Computed values

At the derived from AFQMC on cohesion (with the RPA's size correction) level, cubic K3SbS4 (potassium tetrathioantimonate) (No. 217) shows a correlation contribution to the cohesive energy of 1.36 eV per atom.

According to derived from AFQMC on cohesion (with the RPA's size correction), orthorhombic K2NaSb (No. 63) has a correlation contribution to the cohesive energy of 0.970 eV per atom.

According to derived from AFQMC on cohesion (with the RPA's size correction), tetragonal Ag3Cl2F (No. 139) has a correlation contribution to the cohesive energy of 1.15 eV per atom.

At the derived from AFQMC on cohesion (with the RPA's size correction) level, beta-sodium aluminum dioxide shows a correlation contribution to the cohesive energy of 1.60 eV per atom.

At the derived from AFQMC on cohesion (with the RPA's size correction) level, SrAgTeF (P4/nmm) shows a correlation contribution to the cohesive energy of 1.38 eV per atom.

At the derived from AFQMC on cohesion (with the RPA's size correction) level, Li2Cd2O3 (C2/m) shows a correlation contribution to the cohesive energy of 1.56 eV per atom.

According to derived from AFQMC on cohesion (with the RPA's size correction), B4 zinc monoxide has a correlation contribution to the cohesive energy of 1.54 eV per atom.

According to derived from AFQMC on cohesion (with the RPA's size correction), tetragonal AgZn2InSe4 (No. 121) has a correlation contribution to the cohesive energy of 1.29 eV per atom.